Calculations on the C(N)–V(N) complex in c-boron nitride (charge state 0) with r2SCAN (remark: such values missed their lab check, which had only other elements) yield an initial-state B 1s core-level binding energy shift relative to the pristine crystal for an atom 1.0 Å from the defect center of -0.72 eV, a B 1s core-electron binding energy shift ΔCEBE referenced to defect-free bulk (initial-state model, mean of 2 atoms at a distance of 2.0 Å from the defect centre) of -1.23 eV, a B 1s core-electron binding energy shift ΔCEBE referenced to defect-free bulk (initial-state model, mean of 2 atoms at a distance of 2.1 Å from the defect centre) of 0.43 eV, an initial-state B 1s core-level binding-energy shift relative to the perfect crystal (single atom 2.7 Å from the defect center, lower value of the 2 inequivalent sites at that distance) of -1.01 eV and a B 1s BE(defective) − BE(pristine), initial state only, single atom, higher-valued of 2 kinds of site at 2.7 Å from the defect centre of 0.41 eV. With r2SCAN, we obtain for the V(B)–H(i) complex in zinc-blende boron arsenide (charge state -2) (remark: such values missed their lab check, which had only other elements) a B 1s core-electron binding energy shift ΔCEBE referenced to defect-free bulk (initial-state model, mean of 3 atoms at a distance of 3.1 Å from the defect centre) of -0.64 eV, a B 1s core-electron binding energy shift ΔCEBE referenced to defect-free bulk (initial-state model, mean of 6 atoms at a distance of 3.4 Å from the defect centre) of -0.95 eV, an initial-state B 1s core-level binding energy shift relative to the pristine crystal for an atom 3.6 Å from the defect center of -0.93 eV and a B 1s core-electron binding energy shift ΔCEBE referenced to defect-free bulk (initial-state model, mean of 2 atoms at a distance of 3.7 Å from the defect centre) of -0.94 eV.